Computed values

Task: estimate the r²SCAN result for Nb4NiBi2 (No. 140).
Answer: 450 nm reflectance 52 %, 550 nm reflectance 54 %, 633 nm reflectance 55 % and 650 nm reflectance 55 %

Q: What does r²SCAN give for CaCu3Se3 (R-3)?
A: The 450 nm reflectance is 21 %, the 550 nm reflectance is 16 %, the 633 nm reflectance is 15 % and the 650 nm reflectance is 15 %.

Task: estimate the r²SCAN result for SrPtGe3 (No. 107).
Answer: 450 nm reflectance 50 %, 550 nm reflectance 47 %, 633 nm reflectance 53 % and 650 nm reflectance 53 %

Task: estimate the r²SCAN result for Pt2AuIn (No. 123).
Answer: 450 nm reflectance 55 %, 550 nm reflectance 60 %, 633 nm reflectance 64 % and 650 nm reflectance 64 %

Task: estimate the r²SCAN result for Ti2Ta3Si4 (P21/c).
Answer: 450 nm reflectance 47 %, 550 nm reflectance 49 %, 633 nm reflectance 52 % and 650 nm reflectance 53 %

Q: What does r²SCAN+rVV10 give for AuSnS2 (No. 166)?
A: The 450 nm reflectance is 24 %, the 550 nm reflectance is 29 %, the 633 nm reflectance is 31 % and the 650 nm reflectance is 30 %.

Q: What does r²SCAN give for Cu4Ag3 (No. 12)?
A: The 450 nm reflectance is 60 %, the 550 nm reflectance is 70 %, the 633 nm reflectance is 82 % and the 650 nm reflectance is 84 %.

Task: estimate the r²SCAN result for La2GaSi3 (No. 44).
Answer: 450 nm reflectance 46 %, 550 nm reflectance 49 %, 633 nm reflectance 52 % and 650 nm reflectance 52 %